When Al4Cu3Fe in P4/mmm is calculated with DFT-r2SCAN, the K0 is 136 GPa.
We ran DFT-r2SCAN on GaLaTeO6 in P-31c and found that its K0 is 146 GPa.
When CuMg3Sc4 in P4/mmm (elements: metals) is calculated with DFT-PBEsol, the lowest antisite pair formation energy is 0.37 eV.
When Zn(C4H6N2)(HPO3) in P212121 is calculated with DFT-HSE06, the computed VBM–CBM gap is 6.04 eV.
We ran DFT-HSE06 on ZrSrGe2O7 in C2 and found that its computed direct band gap is 5.84 eV.
When Bi24NbSb7S48 in P1 (no spin) is calculated with r2SCAN+rVV10, the formation energy is -0.39 eV/atom.
When the (010) face of InMg4 in P21/m is calculated with RPBE, the ΔE_N (RPBE) is -0.49 eV.
We ran HSE06+D3 on USnO in P4/nmm (remark: the magnetic order is undecided) and found that its magnetization M is 0.93 μB per atom.
When NbZr4Ca7O16 in Cm is calculated with DFT-r2SCAN, the ρ is 4.51 g/cm³, the formation energy with respect to competing phases is 99 meV atom⁻¹ and the cohesive energy of the solid is 6.51 eV/atom.
We ran DFT-r2SCAN on CaB6O10 in P21/c and found that its shear modulus is 40 GPa and its modulus of elasticity is 101 GPa.
We ran DFT-r2SCAN on NbBa2N3 in C2/c and found that its K0 is 67 GPa.
We ran DFT-r2SCAN on Zr15CuO32 in P1 and found that its atomic volume is 11.2 A^3/atom.